Simulation summary

r²SCAN ΔSCF predicts that an In atom (neighbours O at 2.04, 2.11, 2.16 and 2.24 Å; H at 1.78 Å; nearest metal In at 3.09 Å; 1.78 Å from the defect) at interstitial H (charge -1; as H on metal; nearest metals In at 1.8 Å, Ga at 1.9 Å, Ga at 2.5 Å, Ga at 2.8 Å and In at 3.8 Å) in a-InGaZnO4 (cooling rate 3 K/ps) (remark: not checked against measurements; a learned potential made the glass; usually not the lowest form at this charge; includes a lasting rearrangement of the glass; without the cell's charged background, about 0.2 eV higher per unit of positive charge) has an In 3d core-level binding energy shift relative to the In average in the defect-free film of -0.14 eV.
HSE06-D3(BJ)//r²SCAN+rVV10 predicts that the etch step (*Ge)3GeH + NH3(g) → (*Ge)2GeH(NH2) + *GeH (NH3 breaking the Ge-Ge back bond) on H/Ge(111) at a coverage of one H on every top-layer Ge atom (supercell cross-section 1.25 nm²) (remark: not checked against measurements) has a ΔE_ads prior to reaction (< 0 when bound) of -0.14 eV and a product energy minus the sum of the isolated reactant energies of 1.26 eV.
rev-vdW-DF2 gives CH3CH2CH2 on Al-terminated Al3Ti(110) a shortest adsorbate-to-substrate C–Al bond distance of 2.03 Å and a C–C bond distance in the adsorbate of 1.53 Å.
PBEsol on rescaled r²SCAN geometries gives cleavage along a (100) plane doped with Sb at Cu sites in copper (Fm-3m) (Sb areal density 3.92 nm⁻², i.e. 1 per 4 in-plane primitive cells, uncharged cell, interlayer spacing 1.79 Å at the cut) (remark: not checked against measurements) a rigid ΔW_sep per Sb atom (doped minus pure crystal) of -1.34 eV, an ideal cleavage strength (rigid separation, estimated at the opening where the r2SCAN stress peaks) of 19.7 GPa and a relative shift of the maximum traction from the pure-crystal value, estimated at the opening of maximum traction in r2SCAN of -21.0 %.